Simulation summary

We ran PBE+D3 on a 2D slab of beta-MgCl2 (P-3m1) (2-layer) and found that its E_vac − E_CBM is 2.24 eV.
When Ga substituting for Li in LiCd (Fd-3m) (1 out of 16) is calculated with MACE-MPA-0 (machine-learned potential), the substitution energy E_sub is 0.41 eV.
We ran DFT (PBEsol) on the (100) surface of ordered Hf0.5Ti0.5O2 (I-4m2) (d_slab = 7.8 Å) and found that its theoretical Eg^dir is 3.369 eV.
We ran DFT (PBEsol) on a neutral Se vacancy in a sheet of GaSe (under +2% of biaxial strain in its plane, 36-atom cell) and found that its thickness excluding van der Waals radii is 4.977 Å, its avg. 1NN radial relaxation around the defect (+ outward, − inward) is -0.261 Å and its largest displacement magnitude among host-lattice atoms is 0.306 Å.
We ran revPBE on the (100) surface of MoCo2B4 (Immm) (d_slab = 7.6 Å) and found that its vacuum work function is 5.06 eV.
When the (11-20) surface of YInTeSe (R3m) (d_slab = 6.3 Å) is calculated with PET-OMat-S (machine-learned potential), the surface energy σ is 0.47 J m-2.
When the (001) surface of NaSbO2 (C2/c) (10.9 Å film) is calculated with HSE06@PBE, the theoretical Eg^dir is 2.713 eV.
When the (110) surface of ordered PbS0.5Se0.5 (P4mm) (d_slab = 15.3 Å) is calculated with HSE06@PBE, the VBM depth below vacuum is 4.76 eV.